First-principles data

With r²SCAN+rVV10, we obtain for a surface Al atom (bonded to 5 O, and to O of the adsorbate; 1.7 Å below the adsorbate-free surface's top heavy atom) beside intact adsorbed acetic acid on OH-terminated α-Al2O3(1-102) with terminal and bridging OH densities of 4.1 and 4.1 nm⁻², respectively (surface coverage 0.82 nm⁻²) (remark: a bond of the surface opens) a min. Al-O bond distance of 1.78 Å, a longest Al–O bond of 2.03 Å and an Al–O bond length to the adsorbate of 1.96 Å.